Simulation summary

r2SCAN + spin-orbit coupling predicts that ThGa2 intermetallic [I41/amd] (remark: The undoped crystal's own electrons and holes change the coefficient by 10 μV/K or more up to 10²⁰ per cm³ at 300 K, up to 10²⁰ at 600 K and up to 10²¹ at 900 K, and the second set's often at heavier doping and lower temperature too. Those values hang on the overlap, and on giving electrons and holes the same relaxation time. r2SCAN can close a real gap. HSE06 gives these bands no gap) has a Seebeck coefficient S_a of the undoped material at 300 K of -4 μV K⁻¹, a Seebeck coefficient S_a of the undoped material at 600 K of 1 μV K⁻¹, a Seebeck coefficient S_a of the undoped material at 900 K of 4 μV K⁻¹, a S_c (undoped, 300 K) of 7 μV K⁻¹, a S_c (undoped, 600 K) of 17 μV K⁻¹ and a S_c (undoped, 900 K) of 16 μV K⁻¹. r2SCAN + spin-orbit coupling gives BaCu2S2 [Pnma] an intrinsic Seebeck coefficient at 900 K with DOS scattering of -137 μV K⁻¹.